At the DFT-r2SCAN level, monoclinic AlEuLiF6 (P21/c) shows a volume per atom of 12 Å³/atom.

At the DFT-r2SCAN level, La2CuZrO6 (P21/c) shows a formation energy of -3.1 eV/atom.

According to DFT-r2SCAN, monoclinic InAgRb2F6 (C2/c) has a calculated VBM–CBM gap of 2.5 eV.

According to DFT-r2SCAN, monoclinic Au2MgCa (P21/m) has a formation energy of -0.7 eV/atom.

According to r2SCAN+U, cubic VMgCs2F6 (Fm-3m) has a volume per atom of 15 Å³/atom.

At the r2SCAN+rVV10 level, orthorhombic CrSeBr (Pmmn) (remark: the magnetic order is undecided) shows a magnetization M of 1.0 μB/atom.

At the DFT-r2SCAN level, monoclinic ReMn2YO6 (P21) shows a site magnetic moment (max.) of 4.01 μB, a magnetisation μ0M of 0.00 T and an energy by which FM order is favored over the best competing order of -10 meV per magnetic atom.

At the DFT-r2SCAN level, trigonal CuNi4LaH6 (P3m1) shows a ρ_calc of 7.04 g/cm³, an E_compound − E_competing phases of 119 meV atom⁻¹, a cohesive energy of the solid of 3.60 eV/atom and a DOS(EF) of 0.22 per eV per atom.

According to DFT-r2SCAN, orthorhombic GaY2Ge2 (Immm) has a formation energy of -0.8 eV/atom.

At the DFT-r2SCAN level, tetragonal Be7Ni2Co (P4/mmm) shows a formation energy of -0.2 eV/atom.

At the DFT-r2SCAN level, MgAu2Ga (P63/mmc) shows a formation energy of -0.4 eV/atom.

According to DFT-r2SCAN, orthorhombic Nb5Ti2HfP (Cmcm) (no spin) has a volume per atom of 17 Å³/atom.

At the DFT-r2SCAN level, Pd4As2Se7 (P1) shows a B of 25 GPa, a G of 13 GPa and an elastic modulus (E) of 34 GPa.

At the DFT-PBE level, trigonal Zr2RbF9 (P-3m1) shows a formation energy of -3.6 eV/atom.

According to DFT-r2SCAN, cubic FeCuRb2F6 (Fm-3m) has a calculated VBM–CBM gap of 0.2 eV.

At the DFT-r2SCAN level, orthorhombic Pt2Ta (Immm) shows a compression modulus of 277 GPa.

At the r2SCAN+U level, cubic spinel MnCo2O4 shows a volume per atom of 10 Å³/atom.

At the r2SCAN+rVV10 level, ZnCo2F6 (Immm) shows a ρ_calc of 5.42 g/cm³, an E_compound − E_competing phases of 52 meV atom⁻¹ and a cohesive energy of the solid of 4.21 eV/atom.

According to DFT-r2SCAN, tetragonal V5Ge3 (I4/mcm) has a formation energy of -0.4 eV/atom. Experimentally, V5Ge3 (I4/mcm) has a formation enthalpy of -331.8 kJ/mol (tetragonal, 298 K).

According to PBE0, tetragonal AuRbF4 (P42/m) has a formation energy of -1.8 eV/atom.

At the DFT-HSE06 level, tetragonal ZnMgS2 (P-4m2) shows a calculated smallest direct gap of 3.76 eV, a ρ_calc of 2.99 g/cm³ and an E_compound − E_competing phases of 22 meV atom⁻¹.

At the DFT-r2SCAN level, W4CrGaB2 (I4/mcm) shows a magnetization M of 0.0 μB/atom.

According to DFT-r2SCAN, Cs2Rb2Sc3F13 (P4/mmm) has a ρ_calc of 3.57 g/cm³ and a cohesive energy of the solid of 5.06 eV/atom.

According to r2SCAN+U+rVV10, monoclinic MoSnCl6 (P2) has a volume per atom of 27 Å³/atom.